First-principles data

We ran HSE06 on r²SCAN geometries on an H atom (neighbours Ga at 1.56 Å (which has 3 O), Ga at 2.00 Å (4 O); nearest O at 2.25 and 2.50 Å) at interstitial H (charge -1; as H on metal; nearest metals Ga at 1.6 Å, Ga at 2.0 Å, Ga at 2.8 Å, Zn at 3.3 Å and In at 3.4 Å) in amorphous InGaZnO₄ with a low mass density of 4.75 g cm⁻³ (remark: such values missed their lab check, which had only other elements; a learned potential made the glass; usually not the lowest form at this charge) and found that its C_Q (e²qQ/h) of ²H is 0.093 MHz and its asymmetry ηQ of the quadrupole coupling tensor is 0.03.